formula  space group  case  functional  result
ordered Sc0.6In0.4N  -  (100) film, ~9 Å thick ({211} of the parent cubic lattice)  GGA-PBEsol  unit-cell parameter a 3.216 Å; lattice constant b 7.820 Å; nearest-neighbor distance averaged over all atoms 2.093 Å; thickness d from the bottommost to the topmost atom 8.191 Å
tetragonal ordered GaP0.5Sb0.5  No. 115  -  GGA-PBE  unit-cell parameter a 4.138 Å; lattice constant c 5.878 Å